PBEsol on rescaled r²SCAN geometries predicts that a freestanding [2$\bar{1}$$\bar{1}$0]-oriented nanowire, 0.43 nm in diameter, of Al$_3$Ir (P6$_3$/mmc, no. 194) (periodic Al$_3$Ir cell of 4 atoms, current parallel to the wire, at 300 K) (remark: not checked against measurements; run without spin, though it may be magnetic) has a ballistic conductance of 1.86 G₀, a ballistic Landauer conductance per cross-sectional area G/A of 1.01 ×10¹⁵ S/m², a specific ballistic conductance (G/A) divided by its bulk value of 3.75 and a fraction of bulk conductivity at the same constant scattering time of 4.46.
DFT (r2SCAN) predicts that a freestanding [100]-oriented nanowire, 0.77 nm in diameter, of Pt$_2$Si (I4/mmm, no. 139) (periodic Pt$_8$Si$_4$ cell of 12 atoms, current parallel to the wire, at 300 K) (remark: not checked against measurements) has a G$_{ball}$ (ΔE$_F$ = -0.2 eV) of 2.00 G₀, a G$_{ball}$ (ΔE$_F$ = -0.1 eV) of 1.53 G₀, a G$_{ball}$ (ΔE$_F$ = +0.1 eV) of 1.27 G₀ and a G$_{ball}$ (ΔE$_F$ = +0.2 eV) of 1.02 G₀.
RPBE on rescaled r²SCAN geometries gives a freestanding [110]-oriented nanowire, 0.96 nm in diameter, of Al$_3$Zr (I4/mmm, no. 139) (D0₂₃ structure, repeat unit Al$_{18}$Zr$_6$ (24 atoms), 300 K, transport along the nanowire axis) (remark: not checked against measurements; functionals differ widely on its moments; very sensitive to the Fermi level) a ballistic conductance of 3.29 G₀, a ballistic Landauer conductance per cross-sectional area G/A of 0.341 ×10¹⁵ S/m², a specific ballistic conductance (G/A) divided by its bulk value of 0.807 and a fraction of bulk conductivity at the same constant scattering time of 0.232.
PBEsol on rescaled r²SCAN geometries gives a free-standing 1.05 nm diameter [100] nanowire of Al3Hf (I4/mmm) (D022 structure, 20 atoms per repeat, as Al15Hf5, 300 K, current along the wire) (remark: not checked against measurements; partly reconstructed from the ideal cut) a ballistic conductance of 7.06 G₀, a ballistic Landauer conductance per cross-sectional area G/A of 0.632 ×10¹⁵ S/m², a specific ballistic conductance (G/A) divided by its bulk value of 1.21 and a fraction of bulk conductivity at the same constant scattering time of 0.823.
PBEsol on rescaled r²SCAN geometries gives a freestanding [111]-oriented nanowire, 1.97 nm in diameter, of Ta (Im$\bar{3}$m, no. 229) (longitudinal transport at 300 K, 48 atoms per period) (remark: not checked against measurements; the k-mesh may miscount a channel) a ballistic conductance of 27.4 G₀, a ballistic Landauer conductance per cross-sectional area G/A of 0.712 ×10¹⁵ S/m², a specific ballistic conductance (G/A) divided by its bulk value of 0.395 and a fraction of bulk conductivity at the same constant scattering time of 0.183.
RPBE on rescaled r²SCAN geometries predicts that a freestanding [110]-oriented nanowire, 0.99 nm in diameter, of Os$_2$Al$_3$ (I4/mmm, no. 139) (periodic Al$_{15}$Os$_{10}$ cell of 25 atoms, current parallel to the wire, at 300 K) (remark: not checked against measurements; partly reconstructed from the ideal cut; functionals differ widely on its moments) has a G$_{ball}$ (ΔE$_F$ = -0.2 eV) of 4.22 G₀, a G$_{ball}$ (ΔE$_F$ = -0.1 eV) of 4.33 G₀, a G$_{ball}$ (ΔE$_F$ = +0.1 eV) of 3.22 G₀ and a G$_{ball}$ (ΔE$_F$ = +0.2 eV) of 3.78 G₀.
RPBE on rescaled r²SCAN geometries predicts that a freestanding [110]-oriented nanowire, 0.79 nm in diameter, of TaC (Fm$\bar{3}$m, no. 225) (periodic Ta$_7$C$_7$ cell of 14 atoms, current parallel to the wire, at 300 K) (remark: not checked against measurements; functionals differ widely on its moments) has a ballistic conductance of 4.80 G₀, a ballistic Landauer conductance per cross-sectional area G/A of 0.744 ×10¹⁵ S/m², a specific ballistic conductance (G/A) divided by its bulk value of 0.703, a fraction of bulk conductivity at the same constant scattering time of 0.246 and a percentage of ballistic conductance carried by majority-spin electrons of 66 %.
RPBE on rescaled r²SCAN geometries gives a free-standing 0.46 nm diameter [110] nanowire of Nb3Al (Pm-3n) (7 atoms per repeat, as Al2Nb5, 300 K, current along the wire) (remark: not checked against measurements) a G$_{ball}$ (ΔE$_F$ = -0.2 eV) of 1.23 G₀, a G$_{ball}$ (ΔE$_F$ = -0.1 eV) of 0.847 G₀, a G$_{ball}$ (ΔE$_F$ = +0.1 eV) of 0.633 G₀ and a G$_{ball}$ (ΔE$_F$ = +0.2 eV) of 0.741 G₀.
RPBE on rescaled r²SCAN geometries gives a freestanding [100]-oriented nanowire, 0.56 nm in diameter, of TiAl (P4/mmm, no. 123) (4-atom-cell indexing, 6-atom period of composition Al$_3$Ti$_3$, T = 300 K, transport along the wire axis) (remark: not checked against measurements; functionals differ widely on its moments) a G$_{ball}$ (ΔE$_F$ = -0.2 eV) of 2.77 G₀, a G$_{ball}$ (ΔE$_F$ = -0.1 eV) of 1.70 G₀, a G$_{ball}$ (ΔE$_F$ = +0.1 eV) of 1.37 G₀ and a G$_{ball}$ (ΔE$_F$ = +0.2 eV) of 1.85 G₀.
RPBE on rescaled r²SCAN geometries predicts that a free-standing 1 nm diameter [0001] nanowire of Re (P63/mmc) (24 atoms per repeat, 300 K, current along the wire) (remark: not checked against measurements) has a G$_{ball}$ (ΔE$_F$ = -0.2 eV) of 11.3 G₀, a G$_{ball}$ (ΔE$_F$ = -0.1 eV) of 11.9 G₀, a G$_{ball}$ (ΔE$_F$ = +0.1 eV) of 12.6 G₀ and a G$_{ball}$ (ΔE$_F$ = +0.2 eV) of 9.49 G₀.
PBEsol + non-self-consistent spin-orbit coupling on rescaled r²SCAN geometries gives a freestanding [100]-oriented nanowire, 1.17 nm in diameter, of OsAl (Pm$\bar{3}$m, no. 221) (periodic Al$_{12}$Os$_{12}$ cell of 24 atoms, current parallel to the wire, at 300 K) (remark: not checked against measurements; functionals differ widely on its moments; run without spin, though it may be magnetic) a G$_{ball}$ (ΔE$_F$ = -0.2 eV) of 12.7 G₀, a G$_{ball}$ (ΔE$_F$ = -0.1 eV) of 11.5 G₀, a G$_{ball}$ (ΔE$_F$ = +0.1 eV) of 9.23 G₀ and a G$_{ball}$ (ΔE$_F$ = +0.2 eV) of 9.24 G₀.
DFT (r2SCAN) gives a freestanding [100]-oriented nanowire, 0.81 nm in diameter, of Ni$_2$Si (Pnma, no. 62) (periodic Ni$_{16}$Si$_8$ cell of 24 atoms, current parallel to the wire, at 300 K) (remark: not checked against measurements; partly reconstructed from the ideal cut; very sensitive to the Fermi level) a G$_{ball}$ (ΔE$_F$ = -0.2 eV) of 2.94 G₀, a G$_{ball}$ (ΔE$_F$ = -0.1 eV) of 3.25 G₀, a G$_{ball}$ (ΔE$_F$ = +0.1 eV) of 3.98 G₀ and a G$_{ball}$ (ΔE$_F$ = +0.2 eV) of 5.21 G₀.